DFT results

- a-Si3N4 (NH2 areal density = 4.3 nm⁻², NH areal density = 4.3 nm⁻²), etch step (*N)2(*NH)Si(OH) + H2O(g) → (*N)(*NH)Si(OH)2 + *NH (H2O breaking the Si-N back bond (to *N)), 1.16 nm² slab cell, reaction at the Si with starting bonds of 1.64 Å to O and 1.71, 1.79 and 1.86 Å to N, of which the 1.86 Å one is cleaved: r2SCAN+rVV10 (remark: its edge-sharing tetrahedra may be unusually reactive; one patch of a glass that a learned potential made; one site of one small amorphous model; the surface is metastable, as it has a lower form) change Δp in the outward component of the cell's electric dipole moment from the starting surface to the final state with products adsorbed -0.01 e Å
- clean (110) GaP, reaction Ga(C2H5)3(g) → Ga(C2H5)2* + C2H5* (dissociative adsorption; Ga(C2H5)2 goes to the P atom and C2H5 to the Ga atom) at two bonded surface atoms (bare Ga and bare P), 1.25 nm² supercell: r2SCAN+rVV10 surface-normal dipole change per cell (outward positive), from the surface before the step to the adsorbed products 0.46 e Å
- OH-terminated α-cristobalite SiO2(101) with 4.9 OH nm⁻² as single silanols, reaction Zr-O-H* + TiCl4 → Zr-O-TiCl3* + HCl (next cycle's ligand exchange; following O-H* + ZrCl4 → O-ZrCl3* + HCl and then O-ZrCl3* + H2O → O-ZrCl2(OH)* + HCl and then O-ZrCl2(OH)* + H2O → O-ZrCl(OH)2* + HCl and then O-ZrCl(OH)2* + H2O → O-Zr(OH)3* + HCl; the grafted Zr is bonded to one O and one OH of the surface), 1.63 nm² supercell: r2SCAN+rVV10 (remark: other bonds change too) out-of-plane dipole moment change per cell from the starting surface to the transition state (outward positive) -0.70 e Å, highest occupied orbital energy E_HOMO of the reacted slab (vacuum level at zero, any gaseous product desorbed) -7.69 eV, vacuum-aligned lowest empty level of the slab after reaction and purge of any gaseous product -4.16 eV, shift in the cell's dipole toward the vacuum after the step and purge of any gaseous product, referenced to the pre-step surface -0.55 e Å
- hydroxylated rutile SnO2(110), with 4.7 terminal OH and 4.7 bridging OH per nm², etch step *Sn + *OH + HBr(g) → *Sn-Br + H2O(g) (HBr turning OH into H2O), 1.29 nm² surface cell: r2SCAN+rVV10 (remark: sensitive to the slab's thickness) outward dipole difference per cell, μ_final − μ_initial, between the surfaces after and before the step, with any gaseous product desorbed -0.14 e Å
- (111) surface of silicon with every outermost atom terminated by a single hydrogen atom, etch step (*Si)3Si(CH3) + HCl(g) → (*Si)2SiCl(CH3) + *SiH (HCl breaking the Si-Si back bond), 1.15 nm² surface cell: r2SCAN+rVV10 change in surface-normal dipole per cell at the TS vs. the pre-reaction surface (outward positive) -0.42 e Å, Hirshfeld charge at the saddle point on the Cl atom taking part in the reaction -0.22 e, Hirshfeld charge at the saddle point on the H atom taking part in the reaction -0.03 e, change Δp in the outward component of the cell's electric dipole moment from the starting surface to the final state with products adsorbed -0.10 e Å
- hydroxylated α-Al2O3(0001) with 15.3 bridging OH per nm², reaction O-H* + Si(NCO)4 → O-Si(NCO)3* + HNCO (first ligand exchange), 1.37 nm² supercell: r2SCAN+rVV10 shift in the cell's dipole toward the vacuum after the step and purge of any gaseous product, referenced to the pre-step surface -0.58 e Å
- amorphous Si2N2O surface with 1.7 NH2/nm², 3.4 OH/nm² and 3.4 NH/nm², etch step (*N)(*O)2SiF + HF(g) + NH3(g) → (*N)(*O)SiF2 + *OH + NH3(g) (HF breaking the Si-O back bond, with NH3 as the proton's relay), reacting Si with initial Si–F 1.59 Å, Si–O 1.62 and 1.62 Å and Si–N 1.70 Å, 1.62 Å bond cleaved, 1.18 nm² supercell: r2SCAN+rVV10 (remark: one patch of a glass that a learned potential made; one site of one small amorphous model; the saddle covers only a later part of the step; the surface is metastable, as it has a lower form) change in surface-normal dipole per cell at the TS vs. the pre-reaction surface (outward positive) 0.17 e Å, Hirshfeld charge at the saddle point on the O atom taking part in the reaction -0.23 e, Hirshfeld charge at the saddle point on the Si atom taking part in the reaction 0.54 e, Hirshfeld charge at the saddle point on the F atom taking part in the reaction -0.19 e, Hirshfeld charge at the saddle point on the N atom taking part in the reaction -0.22 e
- bare GaN(10-10), etch step *Ga + *NH2 + HBr(g) → *Ga-Br + NH3(g) (HBr turning NH2 into NH3; once the site has reacted with 2 HBr), 0.99 nm² cell: r2SCAN+rVV10 outward dipole difference per cell, μ_final − μ_initial, between the surfaces after and before the step, with any gaseous product desorbed -0.04 e Å
- hydroxylated m-HfO2(-111) (2.3 terminal OH nm⁻², 2.3 bridging OH nm⁻²), reaction OH* + MeOH → OMe* + H2O (surface group's replacement), 1.31 nm² supercell: r2SCAN+rVV10 shift in the cell's dipole toward the vacuum after the step and purge of any gaseous product, referenced to the pre-step surface 0.21 e Å
- slab of Si0.5Ge0.5(100) with OH and H bonded to the Si and Ge atoms of each dimer, respectively, on alternating sides of the row, etch step (*Ge)2(*GeH)Si(OH) + HCl(g) → (*Ge)(*GeH)SiCl(OH) + *GeH (HCl breaking the Si-Ge back bond), 1.22 nm² slab cell, reaction at the Si with starting bonds of 1.66 Å to O and 2.38, 2.39 and 2.46 Å to Ge, of which the 2.39 Å one is cleaved: r2SCAN+rVV10 (remark: one random arrangement of the alloy) outward dipole difference per cell, μ_final − μ_initial, between the surfaces after and before the step, with any gaseous product desorbed -0.20 e Å
- pristine (110) facet of rutile-phase GeO2, etch step *OH + *OH → *O + H2O(g) (H2O forming from OH and a neighbouring OH; once the site has reacted with 2 HCl), 1.07 nm² surface cell: r2SCAN+rVV10 (remark: sensitive to the slab's thickness) change in surface-normal dipole per cell at the TS vs. the pre-reaction surface (outward positive) -0.12 e Å, top of the slab's occupied states relative to vacuum at the end of the step, with any evolved gas removed -8.38 eV, lowest unoccupied eigenvalue of the reacted slab, referenced to the vacuum level, with no gas-phase products present -6.26 eV, outward dipole difference per cell, μ_final − μ_initial, between the surfaces after and before the step, with any gaseous product desorbed -0.25 e Å